Computed values

β-Si3N4(0001) with 6.0 NH2 and 6.0 NH per nm², C atom (in C4H8O; bonded to 2 H and 2 C; one of 2 alike) of reacted butanal (turned into C4H10NO (with NH2 from the slab, on Si)), coverage 0.67 per nm² / r2SCAN ΔSCF on r2SCAN+rVV10 geometries (remark: not checked against measurements; other products may be lower) / core-level C 1s binding-energy shift (relative to C bonded to 2 H and 2 C in gaseous butanal, a mean over 2 such atoms): -1.71 eV / initial-state part of the C 1s shift (relative to C bonded to 2 H and 2 C in gaseous butanal, a mean over 2 such atoms): -0.63 eV / final-state (screening) part of the C 1s shift (relative to C bonded to 2 H and 2 C in gaseous butanal, a mean over 2 such atoms): -1.08 eV
bare (110)-oriented RuO2 surface, ordered monolayer of the carboxylic acid C5H10O2 (R-COOH → RCOO* + H*, R = butyl, H* on a surface anion), 2.55 molecules per nm², 1 per cell / r2SCAN+rVV10 on rev-vdW-DF2 geometries (remark: not checked against measurements; r2SCAN+rVV10's magnetism here may be an artefact) / work function of the bare surface: 5.61 eV
atomic Si adsorbed on Si-terminated tetragonal WSi2(112) precovered with 12.1 O per nm², 1.24 nm² cell / rev-vdW-DF2 (remark: the surface itself rearranges; the layer rearranges into a higher form than its reference, and a lower one may exist; may include a further rebuilding of the surface) / shortest silicon-silicon bond from adsorbate to surface: 2.32 angstrom / shortest Si–W bond length between adsorbate and surface: 2.94 angstrom
Pt-for-Ta substitution in amorphous Ta40W35Si25, mean over sites / r2SCAN meta-GGA (remark: not checked against measurements; a learned potential made the glass; only 2 sites gave a value) / site-substitution energy against elemental bulk Pt and Ta: -0.11 eV
Cr(C6H6)(CO) + CO dissociation channel of the isolated Cr(C6H6)(CO)2 molecule / PBE0-D3(BJ)//ωB97X-D3(BJ) (remark: not checked against measurements; a ground state's spin is unsure) / bond dissociation energy (BDE) at 0 K: 1.55 eV
α-cristobalite SiO2(101) with 4.9 single silanols per nm², reaction Sn-O-H* + TiCl4 → Sn-O-TiCl3* + HCl (next cycle's ligand exchange; following O-H* + SnCl4 → O-SnCl3* + HCl and then O-SnCl3* + H2O → O-SnCl2(OH)* + HCl and then O-SnCl2(OH)* + H2O → O-SnCl(OH)2* + HCl and then O-SnCl(OH)2* + H2O → O-Sn(OH)3* + HCl; the grafted Sn is bonded to one O and one OH of the surface), 1.63 nm² cell / r2SCAN+rVV10 (remark: the starting surface has a lower form) / slab HOMO energy vs. vacuum after reaction (any gas-phase product removed): -8.21 eV / vacuum-referenced LUMO level of the slab after the step and desorption of any gaseous product: -3.95 eV / net change over the step in the simulation cell's out-of-plane dipole (positive outwards, initial surface to final surface, any gas-phase product removed): -0.49 e Å
InN (P63mc) with Se on 2.78% of the N sites (8.9×10²⁰ cm⁻³), periodic array of neutral dopants, at the undoped r2SCAN lattice, no spin-orbit coupling / LAK on r2SCAN geometries (remark: not checked against measurements) / Fermi energy referenced to the CBM (RBA, dopant-free host, same electron density): 1.516 eV / density of states at the Fermi energy for a rigid-band model of the pristine host with equal electron density: 1.6e+21 per eV per cm³
the aqueous oxidation of the Si-Si bond of SiHF2-SiH3 (a cluster model of silicon) by H2O2 with HCl, 3 further explicit waters, etchant at 1 mol/L, its parts already together, multistep oxidation / ωB97M-V/SMD//B3LYP-D4 (remark: this method missed its lab check; in ωB97M-V/SMD it lies below a neighboring minimum, so is no barrier from that side) / Gibbs free energy difference ΔG at 25 °C of transition state 1 (Si-O formation accompanied by H transfer) with respect to the sum of the isolated reactants: 44.5 kJ/mol
amorphous phase of In-Ga-Zn-O with 1:1:2 cation stoichiometry, O atom (of a hydroxyl; neighbours Zn at 2.09 Å (which has 4 O), In at 2.16 Å (6 O), In at 2.32 Å (5 O); H at 0.995 Å; 1.0 Å from the defect) at interstitial H (charge +1; as a hydroxyl; nearest metals Zn at 2.5 Å, Zn at 2.5 Å, In at 2.7 Å, In at 2.7 Å and In at 2.7 Å) / LAK ΔSCF on r2SCAN geometries (remark: a learned potential made the glass; includes a lasting rearrangement of the glass; without the cell's charged background, about 0.2 eV higher per unit of positive charge) / ΔBE(O 1s) relative to the O mean in the defect-free film: 1.27 eV
Al3Ru2 in I4/mmm, #139, vacancy-mediated migration of Mo, on Al's site, paired with a vacancy of Al / r2SCAN meta-GGA (remark: this method missed its lab check) / Q at fixed vacancy concentration: 0.95 eV
a (110) superlattice of perovskite SrTiO3 and CaTiO3, 2 and 2 cation planes in turn, stress-free, space group P-1, pseudocubic axes a ≤ b, single domain at 0 K and fixed strain / DFT (PBEsol) (remark: the same calculation in r2SCAN+rVV10 missed its lab check; omits the quantum motion that keeps real SrTiO3 non-polar) / εr (E ⊥ layers, between ±1 MV/cm): 251 / induced polarization P_ind (1 MV/cm, E ⊥ layers): 22.10 μC/cm² / volumetric energy density on charging to 1 MV cm⁻¹ perpendicular to the layer planes: 6.62 J/cm³
Sn₁ on H-passivated diamond(111) (one H per top C atom) / transition-state theory on HSE06//r2SCAN+rVV10 (remark: the same calculation in r2SCAN+rVV10 missed its lab check on barriers; the prefactor is assumed, and may be tenfold off; only a scale, as the barrier is under 3 kT) / hopping rate per path in the easiest direction at 25 °C: 2.4e+12 s⁻¹ / hopping rate per path in the easiest direction at 100 °C: 3.7e+12 s⁻¹ / hopping rate per path in the easiest direction at 250 °C: 6.4e+12 s⁻¹ / hopping rate per path in the easiest direction at 400 °C: 9.3e+12 s⁻¹